Computed values

[PBEsol on HSE06 geometries] h-BN, B-on-N antisite paired with a vacant N site, at the measured lattice, charge 0, spin 1/2, about Cs symmetry, nucleus: B with 3 B at 1.58 to 1.63 Å, part of the defect and with the most spin: isotropic ¹¹B hyperfine coupling constant = 2.30 MHz, dipolar hyperfine coupling T of ¹¹B (A∥ = a_iso + 2T) = 18.9 MHz, CQ(¹¹B) = 4.66 MHz, net unpaired spin inside the atomic Voronoi polyhedron = 0.344 electrons